DFT results

compound  space group  method  result
BaPdZn₂  R-3m  r2SCAN  abs(CQ) for Pd 95.4 MHz; highest ν_NQR(Pd) 28.6 MHz; principal EFG component Vzz at the Zn site 8.64 ×10²¹ V/m²; EFG asymmetry parameter η at the Zn site 0.00; abs(CQ) for Zn 25.5 MHz; highest ν_NQR(Zn) 7.65 MHz
Na₂In₂B₂P₄O₁₆(OH)₂  P2₁/c  r2SCAN  abs(CQ) for In 21.3 MHz; highest ν_NQR(In) 3.25 MHz; principal EFG component Vzz at the H site 4.07 ×10²¹ V/m²; EFG asymmetry parameter η at the H site 0.12; abs(CQ) for H 0.281 MHz; highest ν_NQR(H) 0.219 MHz